compound  space group  case  method  remark  electron work function [eV]
Nb2CSSe  P3m1  sheet, 1 layer  TM  doubtful  5.0
tetragonal CaCu4Zn4(101)  I4/m  thickness t = 7.6 Å  DFT (LDA)  -  4.2
monoclinic Pt5Cu7(010)  C2/m  thickness t = 4.0 Å  DFT-HSE06  -  4.7
hexagonal TiIr3(10-10)  P6_3/mmc  thickness t = 9.5 Å  DFT-PBEsol  -  4.5
monoclinic CsAg3Se2(100)  C2/m  thickness t = 15.2 Å  DFT (LDA)  -  4.0
Co3Al  P-6m2  (11-20) surface, 3.8 Å film  DFT-PBEsol  -  4.3
tetragonal SrMg4Ag2(001)  P4_2/mnm  thickness t = 6.8 Å  DFT-HSE06  doubtful  3.3
La3RhNi2Sn3  -  (10-10) film, about 13 Å thick (on the ordered crystal's own axes), with Y for the outermost La  DFT-PBEsol  -  3.3